Computed values

Crystal & Symmetry & Case & Functional & Remark & Surface energy [J/m^2] \\
\hline
(001)-oriented Ge$_2$Rh$_2$Sr surface & I4/mmm & - & r²SCAN & - & 1.0 \\
(10-11)-oriented Cs$_4$F$_9$NaO$_3$SnW surface & R3m & - & r²SCAN & - & 0.3 \\
(20-21)-oriented GeTcTi surface & P-62m & - & r²SCAN & - & 2.3 \\
(001)-oriented B$_4$Li$_3$N$_4$ surface & Immm & - & r2SCAN+rVV10 & - & 0.7 \\
CaCrTeO6 & P-31c & (10-12) surface & r²SCAN & - & 0.7 \\
(031)-oriented O$_6$Pa$_2$Sr surface & Immm & - & r²SCAN & - & 0.7 \\
Bi4Si3Se12 & I-43d & (110) surface & r²SCAN & perhaps lowered by a distortion & 0.1 \\
TlAg47S24 & Pm & (101) surface & r²SCAN & - & 0.3 \\
(1-10)-oriented Ca$_7$Mn$_8$O$_{48}$Si$_{17}$ surface & P1 & - & r2SCAN+U & - & 0.8 \\
(111)-oriented N$_7$U$_4$ surface & Fd-3m & - & r2SCAN+rVV10 & - & 1.4 \\
(11-20)-oriented B$_2$Tc$_3$Th surface & P6/mmm & - & r²SCAN & - & 2.1 \\
(010)-oriented CrCuO$_4$ surface & P-1 & - & r2SCAN+U+rVV10 & - & 0.5 \\
(001)-oriented Ag$_5$CuIn$_2$ surface & P4/mmm & - & r²SCAN & - & 0.9 \\
(110)-oriented AlCaGaO$_4$ surface & Imma & - & r²SCAN & - & 0.8 \\
(10-13)-oriented B$_4$YZr surface & P6/mmm & - & r²SCAN & - & 2.6 \\
(10-14)-oriented Al$_2$Cr$_2$O$_9$V$_2$ surface & P-3c1 & - & r²SCAN & - & 1.7 \\